1. rhombohedral PdAu (No. 166), -1.2% uniaxial strain parallel to [11̄00]: DFT (PBEsol) (remark: doubtful: the average over energy may be far from the value at the Fermi level itself, and can even change the other way) electronic density of states near the Fermi level (within about 0.2 eV) 0.654 states/eV per atom
2. orthorhombic Co₂NiCu₂ (No. 71): WC electronic density of states near the Fermi level (within about 0.2 eV) 0.930 states/eV per atom, spin polarization P close to the Fermi level -60.93 %, highest spin magnetic moment among all atomic sites 1.650 Bohr magnetons
3. Ta6GaPb (Pm-3), on the lattice of V6GaPb: DFT (PBEsol) electronic density of states near the Fermi level (within about 0.2 eV) 1.121 states/eV per atom
4. orthorhombic Mn₂Fe₃Pt₃ (No. 25): DFT (PBEsol) (remark: doubtful) electronic density of states near the Fermi level (within about 0.2 eV) 1.031 states/eV per atom, spin polarization P close to the Fermi level 19.16 %, highest spin magnetic moment among all atomic sites 2.665 Bohr magnetons
5. Ga3AlN2As2 (P3m1), at 5 GPa: r2SCAN+D3(BJ) electronic density of states near the Fermi level (within about 0.2 eV) 0.116 states/eV per atom
6. hexagonal MnTe (No. 194), pressure: 1 GPa: DFT-LDA (remark: doubtful) electronic density of states near the Fermi level (within about 0.2 eV) 0.295 states/eV per atom
7. hexagonal Ti₃Co₃GeSi₂ (No. 189): r2SCAN meta-GGA electronic density of states near the Fermi level (within about 0.2 eV) 0.708 states/eV per atom
8. rhombohedral TaWCN (No. 160): DFT (PBEsol) electronic density of states near the Fermi level (within about 0.2 eV) 0.317 states/eV per atom, average band velocity magnitude at EF 6.754 10⁵ m/s
9. NiAs-type NiSe: LAK electronic density of states near the Fermi level (within about 0.2 eV) 0.589 states/eV per atom, average band velocity magnitude at EF 4.316 10⁵ m/s
10. trigonal TaReS₃Te (No. 156): optB88-vdW electronic density of states near the Fermi level (within about 0.2 eV) 0.639 states/eV per atom
11. tetragonal V₄Zn₅ (No. 139), (001)-plane biaxial strain: -1.6%: DFT-LDA electronic density of states near the Fermi level (within about 0.2 eV) 0.687 states/eV per atom, strain energy 3.084 meV per atom, mean biaxial stress (tension positive) -2.312 GPa
12. cubic KLaZrNbO₆ (No. 216), pressure: 10 GPa: DFT (PBE) electronic density of states near the Fermi level (within about 0.2 eV) 0.244 states/eV per atom
13. trigonal CoAuCu₂Sn₄ (No. 156), -2% uniaxial strain parallel to [112̄0]: DFT (PBE) electronic density of states near the Fermi level (within about 0.2 eV) 0.422 states/eV per atom, strain energy 1.954 meV per atom, applied uniaxial stress (σ > 0 for tension) -1.560 GPa
14. Ge2PbC3 (P3m1), -2.25% uniaxial strain along [0001], other dimensions held: DFT (PBEsol) electronic density of states near the Fermi level (within about 0.2 eV) 0.137 states/eV per atom, strain energy 6.847 meV per atom, applied uniaxial stress (σ > 0 for tension) -6.696 GPa
15. CuZnSe2 (R3m), -2% biaxial strain in the (0001) plane: r2SCAN meta-GGA electronic density of states near the Fermi level (within about 0.2 eV) 0.461 states/eV per atom, average band velocity magnitude at EF 4.465 10⁵ m/s, strain energy 6.548 meV per atom, mean biaxial stress (tension positive) -2.443 GPa
16. CuInO2 (R3m): DFT (PBE) electronic density of states near the Fermi level (within about 0.2 eV) 0.405 states/eV per atom, average band velocity magnitude at EF 1.853 10⁵ m/s